DFT results

According to HSE06, H_i in the interface region of Al2O3 on In-terminated InP(001) (0.7 Å into the amorphous Al2O3 from interface 2, the lower cation-terminated (001) face of InP against Al2O3, bonded to 1 O at charge +1, bonded to 1 In at charge -1) (remark: one site in one model; one charge is only metastable; includes a wider rearrangement of the stack; the H stays a proton, with its electrons on the stack's own atoms; its depth differs with its charge; this method missed its lab check; includes rebonding) has a vertical trap level above E_V of InP, charge state 0 → +1 of 1.05 eV, a lattice relaxation energy following the vertical 0 → +1 transition of 1.49 eV and a mass-weighted atomic displacement on charge capture or emission, ΔQ (+1/0) of 24.4 amu^½ Å.